cubic antiperovskite Ca3NSb, 4.5 GPa; HSE06@PBE; calculated smallest direct gap: 1.213 eV
ordered SrTe0.25Se0.75 (space group No. 123); DFT (r2SCAN) (remark: without LO-TO splitting); highest zone-center phonon frequency: 164 cm-1
MgK2GeSe3S (space group No. 8); hybrid DFT (HSE06) (remark: doubtful: it includes the strain energy of another functional's geometry); energy of mixing from K2MgGeSe4 and K2MgGeS4 in the I-42m structure: 3.128 meV/atom
AuPtLa2 (space group No. 166); DFT-PBEsol; formation energy: -0.88 eV/atom
Ta2BaS6 (space group No. 162); BLYP; calculated band gap: 1.47 eV
NiAs-type TiS; HSEsol (remark: without LO-TO splitting); highest zone-center phonon frequency: 369 cm-1
stannite SnZnAg2S4, under biaxial strain of +0.5% in the (001) plane; DFT (r2SCAN); volume: 23.0 Å³/atom
A15 PdV3 (space group No. 223); DFT (r2SCAN); lattice constant a: 4.781 Å; density: 7.879 g/cm³; mean distance to the nearest neighbour: 2.461 Å; vs experiment: a = 4.828 Å (A15)
SnO2 (space group I4/m); SevenNet-0+D3(BJ) (machine-learned potential); lowest optical phonon at the zone centre (negative if imaginary): 73.36 cm⁻¹
Au2Cs6IBr3 (space group No. 5); DFT (r2SCAN); highest zone-centre vibration of the computed cell: 85.29 cm⁻¹; energy of mixing from Cs3AuI2 and Cs3AuBr2 in the Immm structure: 2.421 meV/atom
YInS2 (space group R-3m); DFT-PBEsol; elastic Debye temperature: 280.9 K
δ-WN (space group No. 187), +2% biaxial strain parallel to (10-10), zero out-of-plane strain; DFT (r2SCAN); density of states within about 0.2 eV of the Fermi level: 0.528 states/eV per atom; mean Fermi velocity: 6.999 10⁵ m/s; energy relative to the unstrained cell: 23.77 meV/atom; mean in-plane stress, positive in tension: 17.79 GPa
solid hydrogen peroxide (HO), 2 GPa; MACE-MPA-0+D3(BJ) (machine-learned potential) (remark: without LO-TO splitting); highest zone-center phonon frequency: 3074 cm-1
Co3LaB2 (space group No. 191); hybrid DFT (HSE06); volume: 11.1 Å³/atom
CuBaSi2P3 (space group No. 11); MACE-MPA-0 (machine-learned potential); bulk modulus: 39 GPa
ordered MgS0.5Te0.5 (space group No. 156), under biaxial strain of +1.5% in the (0001) plane; hybrid DFT (HSE06); lowest optical phonon at the zone centre (negative if imaginary): 68.79 cm⁻¹
SnAl2Se (space group No. 122); DFT (LDA); mean electron effective mass: 0.08 m_e
Mg2LaNbO6 (space group R3); DFT-PBEsol (remark: doubtful); mean electron effective mass: 2.53 m_e
Au4Mn (space group No. 87); hybrid DFT (HSE06); volume: 17.3 Å³/atom
LaCaBa2Sb2 (space group No. 115); PET-MAD-S 1.6 (machine-learned potential) (remark: doubtful: the cell is unstable against strain in DFT); bulk modulus: 34 GPa
Pt2Zr4CN (space group No. 164); OFR2; density of states within about 0.2 eV of the Fermi level: 0.696 states/eV per atom
SrAg2Al3 (space group P6/mmm); MS-PBEl; volume: 20.4 Å³/atom
SnNiF6 (space group No. 148); PBEsol+U; net magnetic moment: 0.25 μB/atom
Ga3BaSi (space group No. 107); PET-MAD-S 1.6 (machine-learned potential); shear modulus (Hill average): 26.92 GPa; Young's modulus (Hill average): 68.99 GPa; elastic constant C11: 71.19 GPa; elastic constant C12: 52.67 GPa; elastic constant C13: 33.70 GPa; elastic constant C33: 90.86 GPa